1. alpha-Al2O3, C-for-O substitution, charge-state-specific ground-state geometry: r²SCAN (remark: the supercell may bias an open shell's anisotropy; not checked against measurements) formation energy sensitivity to equibiaxial tensile strain in the (001) plane for the defect with charge 0, ∂E_form/∂ε -87 meV/%, dE_f/dε for uniaxial stress ∥ [100] (ε > 0 in tension, q = 0, min. over orientations) -44 meV/%, maximum ∂E_form/∂ε over orientations, uniaxial tension along [100] with lateral relaxation, charge state 0 -4 meV/%
2. bond-breaking step that turns adsorbed CH3N into adsorbed CH2N plus hydrogen adatom on Al/Co-terminated CoAl(110): RPBE//rev-vdW-DF2 activation energy (Ea) relative to the adsorbed reactant state 0.51 eV
3. amorphous In-Ga-Zn oxide (In:Ga:Zn = 1:1:4), O atom (bonded to 1 In, 1 Ga and 2 Zn; 2.60 Å from the defect) at an O vacancy holding two H (charge 0; as two H on metals; the missing O was bonded to 1 In and 3 Zn; nearest metals Zn at 1.9 Å, Zn at 2.1 Å, Zn at 2.3 Å, In at 2.6 Å and Zn at 3.1 Å): r²SCAN (remark: such values missed their lab check; a learned potential made the glass; the sign means little, as η is near 1) ¹⁷O QCC (C_Q) 2.91 MHz, quadrupolar asymmetry parameter ηQ 0.98
4. gaseous Si(OH)4: PBE0-D3(BJ) d(Si-O), centre to ligand 1.631 Å, intrinsic atomic orbital (IAO) charge of the central Si atom 1.85 e, q(Si) of the central atom from Bader analysis 3.28 e
5. amorphous In-Ga-O with In:Ga = 1:2, O atom (bonded to 2 In and 1 Ga; 2.50 Å from the defect) at interstitial H (charge -1; as H on metal; nearest metals In at 1.8 Å, Ga at 1.9 Å, Ga at 3.2 Å, In at 3.3 Å and Ga at 3.7 Å): LAK on r2SCAN geometries (remark: such values missed their lab check; a learned potential made the glass; usually not the lowest form at this charge) ¹⁷O QCC (C_Q) 5.61 MHz
6. peroxide state of self-trapped holes (charge +2) in amorphous In-Zn oxide with cation ratio In:Zn = 2:1, on atoms within a few Å of an O site at the top of the valence band, originally bonded to Zn at 1.90 Å, Zn at 2.06 Å, In at 2.19 Å, In at 2.34 Å: DD-PBE0 (remark: a learned potential made the glass; not checked against measurements, and a related check on crystals missed; a single hole may be bound too weakly; one site in one model) effective two-electron correlation energy (U_eff) -1.06 eV
7. substitutional W at the Rh site 0.2 Å below the Al/Rh-terminated RhAl(110) surface: r2SCAN+rVV10 on rescaled rev-vdW-DF2 geometries (remark: the same calculation in rev-vdW-DF2 missed its lab check on pure metals) substitution energy of W for Rh relative to bulk W and bulk Rh 3.75 eV, energy of segregation from the corresponding site 4.3 Å deep to this site (negative if favorable) 0.03 eV
8. the reaction CCH2CH2CH(O)CHC* → CCH2CHCH(O)CHC* + H* on Ru(0001): optB88-vdW//rev-vdW-DF2 (remark: the same calculation in rev-vdW-DF2 missed its lab check) activation energy (Ea) relative to the adsorbed reactant state 1.17 eV
9. gaseous CH2CH2CHO: ωB97M-V//ωB97X-D3(BJ) (remark: not checked against measurements) AEA 0.62 eV
10. ZrO2 in the monoclinic P21/c phase with cation-site fractions of 3.12% La and 3.12% Ga and a compensating O-site vacancy fraction of 1.56%, fully relaxed, single Zr30LaGaO63 SQS: r2SCAN+rVV10 O effective coordination number 3.4, d_mean(O), bond length 2.138 Å
11. dimerized Si(100)-(2×1) surface saturated with one H atom per dimer atom, reaction Si-H* + PCl3 → Si-Cl* + PHCl2, surface cell area 1.18 nm², p = 10 Pa: transition-state theory on r2SCAN+rVV10 (remark: this method missed its lab check on sticking probabilities) log10 of the net turnover frequency in s⁻¹ at 150 °C, neglecting competing reactions -11.1, log10 of the net turnover frequency in s⁻¹ at 250 °C, neglecting competing reactions -8.9, log10 of the net turnover frequency in s⁻¹ at 350 °C, neglecting competing reactions -7.3, log10 of the net turnover frequency in s⁻¹ at 450 °C, neglecting competing reactions -6.2
12. gas-phase oxidative addition Rh(C2H4)Cp + HCl → RhH(C2H4)CpCl: PW6B95-D3(BJ)//ωB97X-D3(BJ) (remark: the same calculation in ωB97M-V missed its lab check on transition metals' reaction enthalpies) heat of reaction ΔH at 298 K -124.7 kJ mol⁻¹
13. HfSiO4 [I41/amd], N on O's site next to a vacancy of O, charge +2, spin 1/2, about Cs symmetry, nucleus: Hf with 6 O at 2.00 to 2.21 Å and 1 N at 2.26 Å, 2.26 Å from the atom with the most spin: DD-PBE0 on HSE06 geometries (remark: the isotropic part lacks core polarization) isotropic hyperfine coupling constant of ¹⁷⁷Hf -19.4 MHz, b(¹⁷⁷Hf) in A∥ = a + 2b -0.94 MHz
14. model structure 2 for the GeO2-on-Ge(001) system, O atom (bonded to 2 Ge at 1.75 Å with an angle of 132°; 3.6 Å from the defect's centre; 1.0 Å into the Ge from the interface) at a Ge dangling bond (backed by two O and one Ge) (charge -1; 1.5 Å into the amorphous GeO2 from the interface) in a stack: PBEsol ΔSCF on HSE06 geometries (remark: atoms' shifts narrowly missed their lab check; one small model of the interface) O 1s core-level shift relative to the same atom in the defect-free structure -0.27 eV, initial-state contribution to the O 1s core-level shift relative to the same atom without the defect -0.25 eV, O 1s chemical shift due to final-state effects, relative to the same atom in the defect-free system -0.02 eV
15. heavily niobium-doped SnO2 (P42/mnm) with 2.08% tin-site substitution (5.7×10²⁰ cm⁻³), neutral dopants in a periodic supercell, undoped r2SCAN lattice parameters, without SOC: r²SCAN (remark: not checked against measurements; dopant states pin the Fermi level, so the carrier count is an estimate) EF relative to the CB edge 0.813 eV
16. amorphous In-Ga-O with In:Ga = 3:1, O atom (bonded to 1 In and 2 Ga; 3.51 Å from the defect) at interstitial H (charge +1; as a hydroxyl; nearest metals Ga at 2.5 Å, In at 2.7 Å, Ga at 2.9 Å, Ga at 3.2 Å and In at 3.2 Å): HSE06 on r2SCAN geometries (remark: such values missed their lab check; a learned potential made the glass) ¹⁷O QCC (C_Q) 5.31 MHz
17. H scission step SiH3OC(CH3)(CHC(CH3)(O))* → SiH2OC(CH3)(CHC(CH3)(O))* + H* on the Co/Si termination of CoSi(100): RPBE//rev-vdW-DF2 (remark: not checked against measurements; a lower, chelated state may have been missed) reaction energy at infinite separation of the adsorbed species -0.39 eV
18. amorphous HfO2 with 6.7×10¹⁴ OH/cm², tetrakis(dimethylamido)hafnium adsorbed on a full inhibitor layer of chlorotrimethylsilane (bound by SiMe3Cl + H* → SiC3H9* + HCl; 2.5 per nm²), surface cell area 1.19 nm², p = 10 Pa: transition-state theory on ωB97M-V//r2SCAN+rVV10 (remark: not checked against measurements; one patch of a glass that a learned potential made; with estimated vibrations) log10 of the fractional coverage of physisorbed or chemisorbed intact molecules in equilibrium with the gas at 250 °C, not counting reactions -5.8
19. a-InGaZnO4 (low density, 4.75 g/cc), O atom (bonded to 2 Ga and 1 Zn; 3.59 Å from the defect) at an O vacancy holding one H (charge +1; as H on metal; the missing O was bonded to 1 In, 1 Ga and 1 Zn; nearest metals Zn at 1.8 Å, Ga at 2.2 Å, In at 2.2 Å, Ga at 3.2 Å and Zn at 3.7 Å): r²SCAN (remark: not checked against measurements; a learned potential made the glass; without the cell's charged background, about 0.2 eV higher per unit of positive charge; with the core hole its sign may differ) ΔEB(O 1s, initial state) with respect to the pristine-film O average 0.46 eV, initial-state contribution to the O 1s binding energy shift, referenced to the same atom with no defect present -0.01 eV
20. LaPdSn [P-62m, #189], r2SCAN lattice parameters and atomic positions: LAK vF (Fermi-surface average) 4.12 ×10⁵ m/s
21. C2H5* → CH3* + CH2* on Si/Ti-terminated Ti5Si3(0001): RPBE//rev-vdW-DF2 (remark: its magnetic state may differ from rev-vdW-DF2's; the program warned about an electronic state) activation energy (Ea) relative to the adsorbed reactant state 1.22 eV
22. Ir [Fm-3m, #225], (7 -1 1) face, non-reconstructed, misoriented from the (100) plane: GGA-PBEsol (remark: not checked against measurements) vacuum work function 5.5 eV
23. gas-phase reaction In(nPr)Cl2 → InCl2 + nPr: PBE0-D3(BJ) (remark: not checked against measurements) bond dissociation enthalpy at 298 K 239.2 kJ mol⁻¹, ΔS_rxn at 298 K and 1 bar 181 J/(mol K)
24. α-Ga2O3 [R-3c, #167], Cr-for-Ga substitution: DD-RSH-CAM (remark: this method missed its lab check) upper limit of the stable charge-state range 2 e, lowest value of q among the stable charge states 0.00 e